First-principles data

α-cristobalite SiO$_2$(101) at a single-silanol coverage of 4.9 groups/nm², etch step (*O)2SiCl2 + HCl(g) → (*O)SiCl3 + *OH (HCl breaking the Si-O back bond; once the site has reacted with 1 HCl), cell area 1.63 nm² | r²SCAN+rVV10 | vacuum-referenced highest occupied eigenvalue of the slab prior to the step: -8.18 eV | position of the slab's lowest empty level prior to reaction, with the vacuum level set to zero: -1.59 eV | outward dipole moment of the cell at the TS relative to the unreacted surface: -0.14 e Å